Simulation summary

ZnEt2 adsorbed on TiN(111), with a full layer of NH in the places of the next N, 0.68 intact molecules per nm² / rev-vdW-DF2 (remark: not checked against measurements; an idealized termination) / E_slab+ads − E_slab − E_ads,free: -0.50 eV
gaseous FeO2, name: iron dioxide / B2GP-PLYP-D3(BJ)//ωB97X-D3(BJ) (remark: not checked against measurements; a ground state's spin is unsure; lacks the spin-orbit correction) / adiabatic ionization potential with rearrangement of the cation: 9.73 eV